Calculated properties

According to r2SCAN+rVV10, Rb3La3PaSe8 in #166 has a closest Pa–Se contact distance of 2.89 Å, a closest La–Se contact distance of 3.01 Å and a closest Rb–Se contact distance of 3.46 Å.

According to r2SCAN+U, α-NiMoO4 has a second-order elastic constant C11 of 200 GPa, a second-order elastic constant C12 of 104 GPa, a second-order elastic constant C13 of 108 GPa, a second-order elastic constant C22 of 186 GPa, a second-order elastic constant C23 of 102 GPa and a second-order elastic constant C33 of 247 GPa.

According to r²SCAN, Mn4AuZnN2 in #38 has a largest spin magnetic moment in an atom-centered sphere of 3.33 μ_B and a min E(other magnetic orders) − min E(altermagnetic orders) of -188 meV per magnetic atom.

At the r2SCAN+SOC level, VMoCr2 in Fm-3m shows a total spin magnetisation (μ₀M_spin) of 0.13 T.

At the HSE06 level, Ag2NiScF7 in Imm2 shows a theoretical band-gap energy of 4.00 eV.

According to r²SCAN, Y2FeAgC in #123 has an interband part of Im ε(ω) at a photon energy of 0.5 eV of 50, an interband part of Im ε(ω) at a photon energy of 0.75 eV of 29, an interband part of Im ε(ω) at a photon energy of 1 eV of 21, an interband part of Im ε(ω) at a photon energy of 1.25 eV of 13, an interband part of Im ε(ω) at a photon energy of 1.5 eV of 10 and an interband part of Im ε(ω) at a photon energy of 2 eV of 15.

According to r2SCAN+SOC, TiFeIr2 in P4/mmm has a magnetocrystalline anisotropy coefficient of 6.81 MJ/m³ and a MCA energy of 2.4 meV per magnetic atom.

According to r²SCAN, LaMgRu2Ge2 in P4mm has a real part of the dielectric constant at a wavelength of 633 nm of 9.5 and an imaginary part of the dielectric constant at a wavelength of 633 nm of 18.